First-principles data

## Heusler Co2ZrSn(1 0 0) surface, half a layer of Co termination above ZrSn
r2SCAN results
sphere-integrated magnetic moment of the topmost cobalt atoms: 1.21 μB

## YCr2Si2(1 0 1) surface (I4/mmm), half a layer of Y termination above Cr
r2SCAN results
sphere-integrated magnetic moment of the topmost chromium atoms: 3.30 μB

## SrY2RhO6(1 1 -1) surface (P21/c), O termination above Y2O and O
r2SCAN results
sphere-integrated magnetic moment of the topmost rhodium atoms: 0.48 μB

## CaCuCrS3(1 0 0) surface (P21/m), Cu termination above S
r2SCAN results
sphere-integrated magnetic moment of the topmost chromium atoms: 2.77 μB